MACE-MPA-0 (machine-learned potential) run on LaYO3 [P3m1] finished: elastic tensor component C11 = 185.9 GPa, elastic tensor component C12 = 132.7 GPa, elastic tensor component C13 = 80.82 GPa, elastic tensor component C33 = 138.8 GPa, elastic tensor component C44 = 62.39 GPa
PBEsol run on cubic MoMg [Pm3̄m] (remark: doubtful: the cell is unstable against strain in DFT) finished: elastic tensor component C11 = -26.26 GPa, elastic tensor component C12 = 192.2 GPa, elastic tensor component C44 = 83.09 GPa
GFN1-xTB (tight binding) run on tetragonal Ti₅SiN₈ [I4̄] finished: elastic tensor component C11 = 167.9 GPa, elastic tensor component C12 = 115.1 GPa, elastic tensor component C13 = 163.6 GPa, elastic tensor component C33 = 202.0 GPa, elastic tensor component C44 = 43.08 GPa
PBEsol run on tetragonal NaBrF [I4/mmm] (remark: doubtful: the cell is unstable against strain in DFT) finished: elastic tensor component C11 = 62.99 GPa, elastic tensor component C12 = 2.03 GPa, elastic tensor component C13 = 13.05 GPa, elastic tensor component C33 = 86.74 GPa, elastic tensor component C44 = -9.85 GPa
MACE-MPA-0 (machine-learned potential) run on MoCu [R-3m] finished: elastic tensor component C11 = 239.0 GPa, elastic tensor component C12 = 211.7 GPa, elastic tensor component C13 = 130.9 GPa, elastic tensor component C33 = 325.7 GPa, elastic tensor component C44 = 52.39 GPa
PBEsol run on bcc Co (remark: doubtful: the cell is unstable against strain in DFT) finished: elastic tensor component C11 = 201.5 GPa, elastic tensor component C12 = 252.8 GPa, elastic tensor component C44 = 151.7 GPa
SevenNet-l3i5 (machine-learned potential) run on cubic HgSO₄ [F4̄3m] (remark: doubtful: the cell is unstable against strain in DFT) finished: elastic tensor component C11 = 30.57 GPa, elastic tensor component C12 = 31.50 GPa, elastic tensor component C44 = -6.83 GPa
PET-MAD-S 1.6 (machine-learned potential) run on tetragonal InGa₂NSb₂ [I4̄m2] finished: elastic tensor component C11 = 58.98 GPa, elastic tensor component C12 = 66.21 GPa, elastic tensor component C13 = 56.37 GPa, elastic tensor component C33 = 86.39 GPa, elastic tensor component C44 = 9.07 GPa
MACE-MPA-0 (machine-learned potential) run on rhombohedral YbZnS₂ [R3̄m] finished: elastic tensor component C11 = 92.68 GPa, elastic tensor component C12 = 77.31 GPa, elastic tensor component C13 = 53.81 GPa, elastic tensor component C33 = 116.5 GPa, elastic tensor component C44 = 14.99 GPa
PET-MAD-S 1.6 (machine-learned potential) run on tetragonal PdAu₂Ag₂Sb [P4̄m2] finished: elastic tensor component C11 = 84.03 GPa, elastic tensor component C12 = 99.59 GPa, elastic tensor component C13 = 87.20 GPa, elastic tensor component C33 = 116.2 GPa, elastic tensor component C44 = 15.83 GPa
PET-OMAD-S (machine-learned potential) run on CdGePSb [R3m] finished: elastic tensor component C11 = 38.37 GPa, elastic tensor component C12 = 71.48 GPa, elastic tensor component C13 = 36.94 GPa, elastic tensor component C33 = 91.00 GPa, elastic tensor component C44 = 19.11 GPa
SevenNet-l3i5 (machine-learned potential) run on MoSiC2 [P-4m2] (remark: doubtful: it relaxed to a cell whose proportions differ from the given one's by over 8%) finished: elastic tensor component C11 = 362.5 GPa, elastic tensor component C12 = 93.50 GPa, elastic tensor component C13 = 220.2 GPa, elastic tensor component C33 = 406.0 GPa, elastic tensor component C44 = -13.27 GPa